According to HSE, Pd6Mn5Fe (space group C2/m) (remark: not the ground state) has a net spin moment of 2.28 μB/atom.
According to OFR2, FePtRuV (space group Pmmm, No. 47) (remark: doubtful) has a calculated energy band gap of 0.00 eV.